Task: estimate the DD-r2SCANH with spin-orbit coupling result for Nb3SI3Br4 (space group #156).
Answer: computed electronic band gap 1.6 eV

Q: What does hybrid DFT (HSE06) give for BiCuS2 (space group #62)?
A: The computed electronic band gap is 1.3 eV.
In experiments on it, the band gap is 1.65 eV (approximate value).

Task: estimate the hybrid DFT (HSE06) result for Cd5TeS4 (space group I-4m2).
Answer: computed electronic band gap 1.3 eV
When CdS0.8Te0.2 (alloy) is measured, the optical gap is 2.0 eV (film, direct allowed transition, Tauc plot).

Q: What does hybrid DFT (HSE06) give for BaNd2S4 (space group Pnma) (remark: 4f levels left out)?
A: The computed electronic band gap is 2.6 eV.